Computed values

Within DD-PBE0 on HSE06 geometries, the S_Ge–In_Ge complex in germanium (Ge) (at the measured lattice, charge 0, spin 1/2, about C3v symmetry, nucleus: Ge with 4 Ge at 2.45 Å, 7.93 Å from the atom with the most spin, mean of 6 alike) (remark: the cell is far too small for this state; sensitive to the k-mesh; the isotropic part lacks core polarization) is found to have a ⁷³Ge Fermi contact hyperfine interaction of -13.2 MHz and a ⁷³Ge axial hyperfine parameter b (defined by A∥ = a + 2b) of -0.24 MHz.
Within hybrid DFT (HSE06), Zn_Si in zinc-blende SiGe (an ordered alloy, charge -1, spin 1/2, about Cs symmetry, nucleus: Ge with 4 Si at 2.40 to 2.41 Å, 3.89 Å from the atom with the most spin) (remark: probably depends on the cell's size; the isotropic part lacks core polarization) is found to have a ⁷³Ge Fermi contact hyperfine interaction of -3.71 MHz and a ⁷³Ge axial hyperfine parameter b (defined by A∥ = a + 2b) of -2.00 MHz.
Within DD-PBE0 on HSE06 geometries, Y_Ge in α-quartz germanium dioxide (charge +1, spin 1, about C1 symmetry, nucleus: Ge with 4 O at 1.73 to 1.78 Å, 1.78 Å from the atom with the most spin) (remark: a lower, rearranged state exists; the ground state is unsure; the isotropic part lacks core polarization) is found to have a ⁷³Ge Fermi contact hyperfine interaction of 12.6 MHz and a ⁷³Ge axial hyperfine parameter b (defined by A∥ = a + 2b) of -0.28 MHz.